amorphous Al2O3 with 7.2 OH per nm², reaction MoCl5 → MoCl4* + Cl* at a full inhibitor layer of HCOOH (bound by HCOOH + OH* → CHO2* + H2O; 4.5 per nm²), less one molecule per cell,, 1.11 nm² cell; rev-vdW-DF2//r²SCAN+rVV10 (remark: not checked against measurements; from a constrained structure, not a true saddle; one patch of a glass that a learned potential made; the slab has a lower form); transition-state energy (relative to the separated reactants): 0.57 eV; activation barrier (from the adsorbed state): 1.87 eV; shift of the transition-state energy by the inhibitor (inhibited less uninhibited surface, each at its best site): 1.98 eV
the gas-phase reaction Ru(EtCp)2 + H2 → Ru(EtCp)H + EtCpH; ωB97M(2)//PBE0-D3(BJ) (remark: not checked against measurements; far from the other functionals); reaction enthalpy at 298 K: 391.2 kJ/mol
a-InGaZnO₄, Zn atom (bonded to 5 O; 3.25 Å from the defect) at interstitial H (charge -1; as H on metal; nearest metals Ga at 1.6 Å, In at 2.1 Å, In at 2.7 Å, Zn at 3.3 Å and In at 3.4 Å); r2SCAN meta-GGA (remark: not checked against measurements; a learned potential made the glass; usually not the lowest form at this charge; without the cell's charged background, about 0.2 eV higher per unit of positive charge; with the core hole its sign may differ); initial-state Zn 1s binding-energy shift (relative to its element's mean in the defect-free film): -0.07 eV; initial-state Zn 1s binding-energy shift (relative to the same atom without the defect): 0.13 eV
individual Cu atom on a free-standing 1H-WSe₂ monolayer in which O occupies one Se site of the upper Se plane, where it lands from above, in a periodic sheet of 81 atoms; r²SCAN+rVV10; highest filled level relative to the vacuum (on the atom's side): -4.20 eV; lowest empty level relative to the vacuum (on the atom's side): -3.76 eV